Calculated properties

| Formula | Space group | Theory | Result |
|---|---|---|---|
| TaNbP2 | P3m1 | PET-OMAD-S (machine-learned potential) | elastic stiffness constant C$_{44}$ 131.9 GPa; Poisson's ratio (Voigt–Reuss–Hill average) 0.288; polycrystalline longitudinal sound velocity 5.829 km s⁻¹; polycrystalline transverse sound velocity 3.180 km s⁻¹; elastic-constant Debye temperature T$_D$ 418.7 K |
| Ga$_5$P$_3$As$_2$ | #160 | GFN1-xTB (tight binding) | elastic stiffness constant C$_{44}$ 32.01 GPa |
| LaB$_{12}$Ge | #123 | MACE-MPA-0 (machine-learned potential) | elastic stiffness constant C$_{44}$ 13.12 GPa |
| MAX-phase niobium gallium carbide | - | PET-OMat-S (machine-learned potential) | elastic stiffness constant C$_{44}$ 125.1 GPa |
| Sn$_4$Si | #166 | DFT (r2SCAN) | elastic stiffness constant C$_{44}$ 26.70 GPa; Poisson's ratio (Voigt–Reuss–Hill average) 0.257; hardness (Vickers, empirical estimate) 4.271 GPa; polycrystalline longitudinal sound velocity 4.071 km s⁻¹; polycrystalline transverse sound velocity 2.330 km s⁻¹; elastic-constant Debye temperature T$_D$ 242.6 K |
| HgZn$_3$S$_3$Se | #156 | PET-OMat-S (machine-learned potential) | elastic stiffness constant C$_{44}$ 21.73 GPa; Poisson's ratio (Voigt–Reuss–Hill average) 0.315; polycrystalline longitudinal sound velocity 4.162 km s⁻¹; polycrystalline transverse sound velocity 2.162 km s⁻¹; elastic-constant Debye temperature T$_D$ 255.0 K |
| L21 TiAlRu$_2$ | - | DFT-PBEsol | elastic stiffness constant C$_{44}$ 102.3 GPa; Poisson's ratio (Voigt–Reuss–Hill average) 0.308; polycrystalline longitudinal sound velocity 6.569 km s⁻¹; polycrystalline transverse sound velocity 3.460 km s⁻¹; elastic-constant Debye temperature T$_D$ 481.8 K |
| Rh$_5$PtB$_6$ | #155 | MACE-MPA-0 (machine-learned potential) | elastic stiffness constant C$_{44}$ 139.0 GPa; Poisson's ratio (Voigt–Reuss–Hill average) 0.348; polycrystalline longitudinal sound velocity 6.304 km s⁻¹; polycrystalline transverse sound velocity 3.044 km s⁻¹; elastic-constant Debye temperature T$_D$ 468.0 K |